First-principles data

| Formula | Symmetry | Case | Theory | Remark | Result |
|---|---|---|---|---|---|
| ScInCrF6 | C2 | - | HSE | - | calculated largest spacing between adjacent energy levels near the Fermi level 3.979 eV; calculated gap between the highest occupied and lowest unoccupied levels 3.979 eV; maximum local spin moment 3.341 μB |
| cesium sodium arsenide (CsNa2As) | Pmmn | substitutional lithium impurity at the sodium site (Li(Na)), 1 in 16 | BLYP | doubtful: it includes the strain energy of another functional's geometry | substitution energy E_sub -0.16 eV |
| intermetallic Y4CoAg | C2/c | - | GGA-PBEsol | - | shortest interatomic distance 2.626 Å |
| InGaNSb | Pmn21 | O substituting for N, 1 in 8 | r2SCAN-L | - | DOS within ~0.4 eV of EF 0.205 states/eV per atom |